Simulation summary

[r²SCAN] TaN (space group P-6m2), WC-type structure, in tension along [0001], other stresses relaxed (remark: past the first instability in r2SCAN): transverse strain ε_[2-1-10] under an applied tensile strain of 17.5% = -1.7 %, transverse strain ε_[2-1-10] under an applied tensile strain of 20% = -1.8 %, transverse strain ε_[2-1-10] under an applied tensile strain of 22.5% = -1.8 %, transverse strain ε_[2-1-10] under an applied tensile strain of 25% = -1.8 %, transverse strain ε_[2-1-10] under an applied tensile strain of 27.5% = -1.8 %, transverse strain ε_[2-1-10] under an applied tensile strain of 30% = -1.8 %
[r²SCAN] LiTaO3 (space group R3c), LiNbO3-type structure, in compression along [2-1-10], other stresses relaxed: transverse strain along [01-10] at 0.8% compressive strain = 0.1 %, transverse strain along [01-10] at 2% compressive strain = 0.3 %, transverse strain along [01-10] at 4% compressive strain = 0.8 %, transverse strain along [01-10] at 6% compressive strain = 1.3 %, transverse strain along [01-10] at 8% compressive strain = 1.9 %, transverse strain along [01-10] at 10% compressive strain = 2.7 %
[r²SCAN] GaAs (space group F-43m), [210] tensile deformation with full transverse and shear relaxation: lateral strain ε_lat normal to the plane containing the load axis and [001] at 1% longitudinal tensile strain = -0.1 %, lateral strain ε_lat normal to the plane containing the load axis and [001] at 2.5% longitudinal tensile strain = -0.3 %, lateral strain ε_lat normal to the plane containing the load axis and [001] at 5% longitudinal tensile strain = -0.5 %, lateral strain ε_lat normal to the plane containing the load axis and [001] at 7.5% longitudinal tensile strain = -0.7 %, lateral strain ε_lat normal to the plane containing the load axis and [001] at 10% longitudinal tensile strain = -0.7 %, lateral strain ε_lat normal to the plane containing the load axis and [001] at 12.5% longitudinal tensile strain = -0.7 %
[r²SCAN] InP (space group F-43m), relaxed [100] tensile loading at a fixed hydrostatic pressure of −2 GPa, stress and strain measured from equilibrium at that pressure: transverse strain ε_[010] under an applied tensile strain of 15% = -3.8 %, transverse strain ε_[010] under an applied tensile strain of 17.5% = -4.1 %, transverse strain ε_[010] under an applied tensile strain of 20% = -4.5 %, transverse strain ε_[010] under an applied tensile strain of 22.5% = -4.7 %, transverse strain ε_[010] under an applied tensile strain of 25% = -4.9 %, transverse strain ε_[010] under an applied tensile strain of 27.5% = -5.1 %
[r²SCAN] NiAl (space group Pm-3m), uniaxial tension along [111] superimposed on a constant hydrostatic pressure of 8 GPa, other stress components relaxed, stress and strain relative to the hydrostatic state: transverse strain ε_[1-10] under an applied tensile strain of 1% = -0.2 %, transverse strain ε_[1-10] under an applied tensile strain of 2.5% = -0.5 %, transverse strain ε_[1-10] under an applied tensile strain of 5% = -1.0 %, transverse strain ε_[1-10] under an applied tensile strain of 7.5% = -1.5 %, transverse strain ε_[1-10] under an applied tensile strain of 10% = -2.1 %, transverse strain ε_[1-10] under an applied tensile strain of 12.5% = -2.5 %
[r²SCAN] AlN (space group P63mc), wurtzite, [0001] tension under constant 2 GPa hydrostatic tensile stress, other stress components relaxed, stress and strain relative to the hydrostatic state: lateral strain ε_lat normal to the plane containing the load axis and [2-1-10] at 1% longitudinal tensile strain = -0.2 %, lateral strain ε_lat normal to the plane containing the load axis and [2-1-10] at 2.5% longitudinal tensile strain = -0.4 %, lateral strain ε_lat normal to the plane containing the load axis and [2-1-10] at 5% longitudinal tensile strain = -0.7 %, lateral strain ε_lat normal to the plane containing the load axis and [2-1-10] at 7.5% longitudinal tensile strain = -1.0 %, lateral strain ε_lat normal to the plane containing the load axis and [2-1-10] at 10% longitudinal tensile strain = -1.1 %, lateral strain ε_lat normal to the plane containing the load axis and [2-1-10] at 12.5% longitudinal tensile strain = -1.2 %
[r²SCAN] CoSi2 (space group Fm-3m), fluorite lattice, [100] tensile loading under constant 8 GPa hydrostatic confinement, all other strains free to relax, stress and strain as increments from the hydrostatic preload (remark: run without spin, though a magnetic state lies lower at the highest stress; past the first instability in r2SCAN): lateral strain ε_lat normal to the plane containing the load axis and [010] at 15% longitudinal tensile strain = -5.0 %, lateral strain ε_lat normal to the plane containing the load axis and [010] at 17.5% longitudinal tensile strain = -5.6 %, lateral strain ε_lat normal to the plane containing the load axis and [010] at 20% longitudinal tensile strain = -6.2 %, lateral strain ε_lat normal to the plane containing the load axis and [010] at 22.5% longitudinal tensile strain = -6.8 %, lateral strain ε_lat normal to the plane containing the load axis and [010] at 25% longitudinal tensile strain = -7.2 %, lateral strain ε_lat normal to the plane containing the load axis and [010] at 27.5% longitudinal tensile strain = -7.6 %
[r²SCAN] Si (space group Fd-3m), ordered In-for-Si substitution (1 per 16 Si sites), neutral Si15In supercell, space group F-43m, uniaxial tension along [111], all other stress components relaxed: lateral strain ε_lat normal to the plane containing the load axis and [1-10] at 1% longitudinal tensile strain = -0.3 %, lateral strain ε_lat normal to the plane containing the load axis and [1-10] at 2.5% longitudinal tensile strain = -0.7 %, lateral strain ε_lat normal to the plane containing the load axis and [1-10] at 5% longitudinal tensile strain = -1.2 %, lateral strain ε_lat normal to the plane containing the load axis and [1-10] at 7.5% longitudinal tensile strain = -1.6 %, lateral strain ε_lat normal to the plane containing the load axis and [1-10] at 10% longitudinal tensile strain = -1.8 %, lateral strain ε_lat normal to the plane containing the load axis and [1-10] at 12.5% longitudinal tensile strain = -2.0 %